compound; method; remark; reaction energy relative to isolated adsorbed species, without coadsorbate interactions [eV]
CCHCHCHC* → CHCHCHC* + C* on the (101) facet of θ-CuAl2, Al/Cu-terminated; r²SCAN+rVV10//rev-vdW-DF2; "not checked against measurements; the surface itself rearranges"; 0.72
surface reaction SiH3I_ads → SiH2I_ads + H_ads on NiSi(010) terminated by both Ni and Si atoms (axis convention b < a < c); rev-vdW-DF2; not checked against measurements; -0.47